{"formula": "H at the asymmetric 35.4° grain boundary (1 -4 1)/(-11 -4 5) (Σ27) in L12 Al3Sc", "case": "lowest arrangement found, 1.88 solute atoms per nm²", "xc": "RPBE", "remark": "not checked against measurements", "mean segregation energy E_seg per solute atom referenced to the lowest-energy site in bulk Al3Sc (negative = favorable) [eV]": -0.82}